Computed values

Formula & Symmetry & Case & Theory & Remark & Result \\
\hline
AuAgSn4 & I-4m2, #119 & - & WC & - & density of states N(E) averaged over approximately EF ± 0.2 eV 0.479 states/eV per atom \\
La5Pb2O12 & C2/m, #12 & - & r2SCAN+rVV10 & - & computed band gap 0.00 eV \\
Mg4Sn3S7 & Imm2 & at 1.5 GPa & PET-OMat-S+D3(BJ) (machine-learned potential) & - & cell volume per atom 19.9 A^3/atom \\
Zn3S2Se & P63mc & - & PBEsol & - & wavenumber of the lowest-lying optical phonon at the Brillouin zone centre (negative if imaginary) 31.21 cm-1; mean clamped-ion dielectric constant 6.411; directionally averaged long-wavelength refractive index 2.532 \\
Ac2HfN2S2 & I4/mmm & +1.5% uniaxial strain along [001] & MN15-L & doubtful & hole conductivity effective mass (directional harmonic mean) 0.381 mₑ \\
MnFeV3O10 & C2/m, #12 & - & PBE+U & - & lattice parameter along the a axis 20.51 angstrom; b 3.614 angstrom; length of lattice vector c 10.05 angstrom; conventional-cell β 97.90 degrees \\
Sc3VHf3N8 & R-3m, #166 & - & MACE-MPA-0 (machine-learned potential) & - & E_f -1.72 eV/atom \\
CaGdPTe & R3m, #160 & - & PBEsol & - & wavenumber of the lowest-lying optical phonon at the Brillouin zone centre (negative if imaginary) 98.17 cm-1 \\